Crystal	Symmetry	System	Theory	Remark	Mass-weighted displacement ΔQ between charge states +2 and +1 [amu^½ Å]	Largest atom displacement on changing charge state, +2/+1 [Å]
4H-CSi	P6$_{3}$mc	B incorporated on the C sublattice paired with a Si monovacancy, at the hexagonal Si site and the quasi-cubic C site, total magnetic moment 1 μB (charge +2) and 0 μB (charge +1), metastable state of charge +1	DFT-r2SCAN	it has rearranged away from the named sites; a lower state was found; one charge is never the lowest (negative U); the same atoms are lower as another defect	0.80	0.07
AlN	-	B incorporated on the Al sublattice paired with a N monovacancy, total magnetic moment 1 μB for q = +2 and 0 μB for q = +1	DFT-HSE06	-	2.40	0.35